Simulation summary

| Formula | Symmetry | Case | Method | Remark | Result |
|---|---|---|---|---|---|
| (112̄0) TlMgCsCl₆ surface | P312, No. 149 | film thickness 6.6 Å | LDA | doubtful: it includes the strain energy of another functional's geometry | surface formation energy 0.23 J/m2 |
| (110) Al₃CuNi₄ surface | P4/mmm, No. 123 | film thickness 10.2 Å | r2SCAN | - | electronic DOS in a window of about ±0.2 eV centered on the Fermi energy 0.524 states/eV per atom |
| PtZnLa₂O₆ | P2₁/c, No. 14 | S atom occupying an O lattice site (site 3 of 3), 1/24 substitution | r2SCAN+rVV10 | - | energy of substitution 3.05 eV |
| (001) GaFrS₂ surface | C2/c, No. 15 | film thickness 10.9 Å | r2SCAN | - | ionization potential 5.46 eV |
| MnIr2Ga | Fm-3m | Cr substituting for Mn, 1 in 8 | PBEsol | - | energy of substitution 0.27 eV |
| (112̄0) Al₂B₃P₄As surface | R3m, No. 160 | film thickness 3.5 Å | r2SCAN | - | ionization potential 5.52 eV |
| Nb₃Ti₂Ge₃ | P6₃/mcm, No. 193 | - | HSE06 | - | electronic DOS in a window of about ±0.4 eV centered on the Fermi energy 0.667 states/eV per atom |
| Mg4Au2Zn | R-3m | - | HISS | - | electronic DOS in a window of about ±0.4 eV centered on the Fermi energy 0.264 states/eV per atom |